PBEsol predicts that the band of the Al-O stretch of OH bonded to two Al (one mode per cell) at the reacting site after the step O-SiMe3* + AlMe3 → O-AlMe2* + SiMe4 (earlier: SiMe3(NMe2) binds at O-H and loses NMe2 as HNMe2) on hydroxylated α-Al₂O₃(0001) (15.3 bridging OH/nm²) (slab model with a cell area of 1.4 nm²) (remark: not checked against measurements; the product may have lower forms; less sure, as it couples to atoms that were held) has an integrated IR absorption intensity per cell, polarised along the surface normal of 19 km/mol. r²SCAN gives a Ga atom (bonded to 4 O; 1.56 Å from the defect) at an O vacancy (charge +2; the missing O was bonded to 3 Ga; nearest metals Ga at 1.6 Å, Ga at 2.0 Å, Ga at 2.1 Å, In at 2.9 Å and Ga at 3.6 Å) in amorphous InGaO_x (In/Ga = 1/5) (remark: not checked against measurements; a learned potential made the glass; without the cell's charged background, about 0.2 eV higher per unit of positive charge; with the core hole its sign may differ) an initial-state Ga 1s core-level binding energy shift relative to the Ga average in the defect-free film of 0.46 eV and an initial-state ΔBE(Ga 1s) vs. the same atom without the defect of 0.81 eV.